Compound	System	Method	E_vac − EF [eV]
BaBi2Sn	(001)-oriented film, about 9 Å thick (on the ordered crystal's own axes), with Sb for the outermost Bi	rev-vdW-DF2	3.76
TeZr	Va_Te^× center in a sheet, 36-atom cell	r²SCAN+D3(BJ)-ATM	3.71